Simulation summary

rev-vdW-DF2 predicts that tetragonal RhV5Si2 (space group P-4m2) has a density of states within about 0.4 eV of the Fermi energy of 0.685 states/eV per atom.
SCAN+rVV10 predicts that platinum-site palladium (PdPt) in orthorhombic AlPtRuMo5 (space group Pmm2) (1 in every 4 substituted) has a density of states within about 0.4 eV of the Fermi energy of 0.570 states/eV per atom.
mBEEF gives Sb substituting for Te (next to 4 Zn) in HgZn2S2Te (space group P3m1) (1 in 8) (remark: doubtful) a total spin moment m_s of the cell of 0.333 μ_B and a maximum local spin moment of 0.075 μ_B.
BEEF-vdW predicts that neutral interstitial zinc (Zn_i) in trigonal Zn5CdTe6 (space group P3m1) (36-atom simulation cell, with respect to the elemental phases) (remark: doubtful: it includes the strain energy of another functional's geometry) has a defect formation enthalpy ΔH_f of 1.9 eV.
PET-OMat-S+D3(BJ) (machine-learned potential) predicts that monoclinic ordered Mg0.25Hg0.25Zn0.5Te0.5Se0.5 (space group C2) has an average volume per atom of 28 Å^3/atom.
DFT-PBEsol predicts that rhombohedral Ca4S3 (space group R-3m) has a density of states within about 0.2 eV of the Fermi energy of 0.257 states/eV per atom, a G_Hill of 26.81 GPa, a Hill-averaged Young's modulus of 67.40 GPa, a C11 of 87.36 GPa, a C12 of 27.71 GPa and a C13 of 24.75 GPa.
hybrid DFT (HSE06) predicts that silicon-site antimony (SbSi) in C40 WSi2 (1 in every 18 substituted) has a calculated occupied-unoccupied gap of 0.000 eV.
AM05 predicts that cubic Ba4S3O (space group P-43m) has a G_Hill of 4.49 GPa, a Hill-averaged Young's modulus of 12.92 GPa, an ω_max(Γ) of the simulation cell of 279.6 cm^-1, a mixing enthalpy with respect to F-43m BaO and F-43m BaS of 31.46 meV/atom, a VRH Poisson's ratio of 0.438 and a polycrystalline longitudinal elastic wave velocity v_l of 3.334 km/s.
DFT-PBEsol predicts that oxygen-site carbon (CO) in low cristobalite (SiO2) (x_C = 3.12%) has a total spin moment m_s of the cell of 2 μ_B and a maximum local spin moment of 0.989 μ_B.
AM05 gives the (001) surface of rock-salt SrS (space group Fm-3m) (14.9 Å film) a calculated direct gap E_g,dir of 2.539 eV. In the lab, bulk SrS (NaCl type, Fm-3m) shows a smallest direct gap of 4.83 eV (single crystal, 2 K, direct gap at X point).
DFT-PBEsol predicts that a neutral vacancy on the cobalt sublattice (VCo) (site 2 of 4) in rhombohedral Co8TaTi3 (space group R3m) (36-atom simulation cell, with respect to the elemental phases) has a defect formation enthalpy ΔH_f of 2.1 eV.
DFT (LDA) predicts that orthorhombic Al2Ru (space group Fddd) has a calculated occupied-unoccupied gap of 0.064 eV.
PET-OMat-S (machine-learned potential) gives orthorhombic SnNbTi2 (space group Cmcm) a wavenumber of the lowest-lying optical phonon at the Brillouin zone centre (negative if imaginary) of 90.64 cm^-1.
DFT-PBEsol predicts that tetragonal Fe4NbHf5 (space group P4/mmm) (remark: without LO-TO splitting) has a highest Γ-point phonon frequency of 243 cm^-1.
DFT (LDA) gives trigonal Al2Ga4Ag2Mg3 (space group P-3m1) a density of states within about 0.4 eV of the Fermi energy of 0.283 states/eV per atom.
DFT (LDA) gives the (110) surface of Pb3SnS2Se2 (space group P4/mmm) (11.9 Å film) an IP of 4.6 eV.
DFT (LDA) predicts that monoclinic LaTeO4F (space group C2/m) (remark: doubtful) has a directionally averaged hole effective mass (harmonic mean) of 4.176 m_e.
hybrid DFT (HSE06) predicts that a neutral fluorine interstitial defect (F_i) in orthorhombic Al6P2As3Sb (space group Pmm2) (24-atom simulation cell, with respect to the elemental phases) (remark: doubtful: it includes the strain energy of another functional's geometry) has a defect formation enthalpy ΔH_f of -2.6 eV.
hybrid DFT (HSE06) predicts that the (11-20) trigonal CuMgAs surface (space group P3m1) (t_film = 8.2 Å) has an IP of 4.7 eV.
LDA (VWN) gives iron-site niobium (NbFe) in tetragonal Sn2Fe (space group I4/mcm) (x_Nb = 25%) (remark: not the ground state) a density of states within about 0.4 eV of the Fermi energy of 0.747 states/eV per atom, a spin polarization around the Fermi energy of -23.60 %, a total spin moment m_s of the cell of 4.387 μ_B and a maximum local spin moment of 2.025 μ_B.
DFT (r2SCAN) gives tetragonal Rh4VMg3 (space group P4/mmm) a density of states within about 0.2 eV of the Fermi energy of 0.566 states/eV per atom, a spin polarization around the Fermi energy of 32.33 % and a maximum local spin moment of 0.554 μ_B.
TASK predicts that tetragonal GaMoNbTi (space group P4mm) has a density of states within about 0.4 eV of the Fermi energy of 0.422 states/eV per atom.
hybrid DFT (HSE06) predicts that a film, in (0001) orientation, of CoRh2 (approximately 13 Å thick, {111} in cubic notation, with silver replacing the outermost rhodium) has a work function φ of 4.8 eV.
r²SCAN+rVV10 gives Ga12Al9Ge2P19 (space group P3) (far pair) (remark: doubtful: it includes the strain energy of another functional's geometry) a pair interaction energy E_int (negative values indicate attraction) of -0.127 eV.